Calculated properties

Task: estimate the r²SCAN+D3(BJ) result for a (001)-oriented surface of tetragonal lanthanum dicarbide (film thickness 9.8 Å).
Answer: E_vac − EF 3.97 eV

Task: estimate the LDA result for substitutional hafnium on the yttrium site (HfY) (site 1 of 2) in Ni2 Si1 Te1 Y2 (space group R3m) (1-in-8 replacement).
Answer: lattice parameter along the a axis 4.267 Å, cell length c 21.21 Å, average distance from the dopant site to its 10 nearest neighbors 2.797 Å and volume change per atom -1.342 %